First-principles data

CaNb2Ga4 in #139
functional: DFT (r2SCAN)
mean Bader charge (Ca): 1.33 e
mean Bader charge (Nb): 0.59 e
mean Bader charge (Ga): -0.62 e

CaRhIn6 in P4/mmm
functional: DFT (r2SCAN)
width of hyperbolic range: 0.00 eV
mean interband ε2 from 800 to 2500 nm: 31

Sr2SmCu2TaO8 in #123
functional: DFT (r2SCAN)
electron density of states mass: 1.7 m_e
effective density of conduction states at 300 K: 5.4e+19 per cm³
distance to the next conduction band of its spin: 0.00 eV
hole mass: 0.72 m_e
hole density of states mass: 3.9 m_e
effective density of valence states at 300 K: 1.9e+20 per cm³

Zr6GaSb2 in #189
functional: DFT (r2SCAN)
wavelength (dip in reflectance): 480 nm
reflectance (dip in reflectance): 40 %